{"compound": "amorphous InGaZnO4 of low density (4.75 g/cm³)", "system": "O atom (bonded to 1 In, 1 Ga and 1 Zn; 3.16 Å from the defect) at an O vacancy holding one H (charge -1; as H on metal; the missing O was bonded to 2 In and 1 Zn; nearest metals In at 2.1 Å, In at 2.1 Å, Zn at 2.2 Å, Zn at 2.7 Å and Zn at 3.6 Å)", "method": "r2SCAN", "remark": "such values missed their lab check; a learned potential made the glass; metals trap two of the electrons, and in HSE06 such forms are almost never as stable as charge +1", "¹⁷O quadrupole coupling C_Q (eQV_zz/h) [MHz]": 5.32, "quadrupolar asymmetry parameter ηQ": 0.38}